We ran PBE on monoclinic InAlN₂ [Cm, #8] and found that its energy of formation is -0.60 eV/atom. We ran PBE on monoclinic Nb₄Hf₂B₂C₃ [C2, #5] and found that its mean distance from C to its 6 nearest neighbours is 2.262 Å and its mean distance from B to its 6 nearest neighbours is 2.294 Å. When neutral hydrogen at an interstitial site in NaCl-type HfC (32-atom simulation cell) is calculated with LDA, the density of states within about 0.4 eV of the Fermi level is 0.147 states/eV per atom. When the orthorhombic NiRu₅ (100) surface [Pmn2₁, #31] (film 4.1 angstroms in thickness) is calculated with r²SCAN+rVV10, the density of states within about 0.2 eV of the Fermi level is 1.449 states/eV per atom. We ran PBE on Sr2TiRuO6 [I4/m] and found that its net moment is 0.20 μB/atom. When the (111) surface of L12 Fe3Ni [Pm-3m] (6.0 Å film) is calculated with vdW-DF, the net moment is 2.17 μB/atom. When monoclinic SnZrS₂Se₂ [P2/m, #10] is calculated with optB86b-vdW (remark: doubtful: it includes the strain energy of another functional's geometry), the energy of formation is -0.95 eV/atom. When a neutral vacancy on the aluminum sublattice (site 1 of 4) in trigonal Al₄Te₂SeS [P3m1, #156] (32-atom simulation cell) is calculated with PBE+D3(BJ), the mean outward shift of the defect site's first shell of neighbours is -0.562 Å and the largest shift of a host atom is 0.956 Å. We ran PW91 on Al2CS [R3m] (remark: doubtful: it includes the strain energy of another functional's geometry) and found that its energy of formation is -0.53 eV/atom. We ran WC on a neutral vacancy on the gallium sublattice (next to 4 P) in orthorhombic Ga₄P₃As [Amm2, #38] (32-atom cell, μi = μi(pure element)) (remark: doubtful: it includes the strain energy of another functional's geometry) and found that its defect formation energy is 4.28 eV. When the tetragonal AuRbO (110) surface [I4/mmm, #139] (film 14.0 angstroms in thickness) is calculated with LDA, the electron affinity is 1.86 eV. When a freestanding sheet of 3R-TaS₂ [R3m, #160] (number of layers: 1) is calculated with PBE+D3(BJ), the cleavage energy is 0.54 J/m2.